Simulation summary

Within r²SCAN, hcp Co (P63/mmc) (+3.6% biaxial strain in the (0001) plane) (remark: doubtful: the result may have an error that comes from the set-up or the analysis) is found to have a softest optical mode frequency at q = 0 (negative if unstable) of -198.8 1/cm.
Within MACE-MPA-0+D3(BJ) (machine-learned potential), Sc5GaN6 (P4/mmm) is found to have an atomic volume of 11 Å³ per atom.
Within PBE0@PBE, ordered W0.5Mo0.5Te2 (Pmma) is found to have a theoretical band-gap energy of 1.8 eV.
Within GGA-PBE, ordered Ge0.5Si0.5O2 (P1) (C2-type order, 75% pairs of dissimilar atoms) is found to have a mass density of 2.821 g/cm^3.
Within GGA-PBEsol, a sheet of Ge2SSe (+2% uniaxial strain in its plane, at right angles to a shortest lattice vector, other dimensions held) is found to have a theoretical band-gap energy of 1.1 eV.
Within r²SCAN, NiPdCoFe (Pmmm) ((100) plane strained biaxially by +3%, remaining dimensions unchanged) is found to have a theoretical band-gap energy of 0.0 eV.
zinc-blende ZnS (+1% strain along [110], no Poisson relaxation) was studied in HSE06@PBE, where its theoretical min. direct gap equals 3.080 eV. In experiments on unstrained ZnS (sphalerite, F-43m), the band gap is 3.54 eV (298 K).
ordered Mg0.125Cd0.5Zn0.375O (Pm) (uniaxially strained by -1.2% along [001]) was studied in r²SCAN, where its atomic volume equals 14 Å³ per atom.